First-principles data

crystal & space group & case & method & result \\
\hline
Al1 Cd1 Cu1 Te3 & C222₁ & temperature: 300 & HSE & phonon thermal conductivity along c at 300 K from Boltzmann transport calculations with the HSE06 hybrid functional 4.66 W m⁻¹ K⁻¹ \\
Ba4 In2 S5 Te2 & P4/mbm & - & HSEsol & formation energy -1.7 eV/atom \\
Ti5N2 & C2/c & (112) surface & r²SCAN & work function 4.1 eV \\
Mn1 Na2 S4 Sn1 & P2/m & - & r2SCAN+rVV10 & net magnetization 0.0 Bohr magnetons per atom \\
Al1 Mg2 Rh3 & P3̄m1 & - & r²SCAN & V/N 14 Å^3/atom \\
Y3MnCo8 & R-3m & - & r²SCAN & energy width of the hyperbolic regime 0.00 eV; chroma √(a*² + b*²) 2; CIELAB lightness 81; a* (+ red, − green) 1; b* value 2; plasma energy (minimum over polarisation directions) 2.64 eV \\
N4 Nb1 Ti3 & Pm3̄m & - & r²SCAN & mass density 6.17 g/cm^3; E_hull (compound itself excluded from the hull) 61 meV/atom; cohesive energy E_c 6.69 eV/atom; total density of states (TDOS) at E_F 0.43 per eV per atom \\
Bi6 Mo1 O12 (101) & P2₁ & - & r²SCAN & surface energy per unit area 0.3 J/m² \\
BaSr5O6 & C2/m & - & r2SCAN+rVV10 & formation energy -3.0 eV/atom \\
Cl6 Fe2 Tl1 (202̄1) & P3̄1m & - & r²SCAN & surface energy per unit area 0.1 J/m² \\
As1 Ge3 P2 & C2/m & - & r2SCAN+D4 & bulk modulus B_0 32 GPa \\
Cu2VO3(AsO4) & Cc & - & r2SCAN+U & maximum IR mode intensity 2079 km/mol per formula unit; summed intensity of all IR-active modes per unit volume 59.20 km/mol per Å³; IR intensity ratio I_max/ΣI 24 %; highest zone-centre vibrational wavenumber excluding the longitudinal-optical (LO) shift 996 cm^-1 \\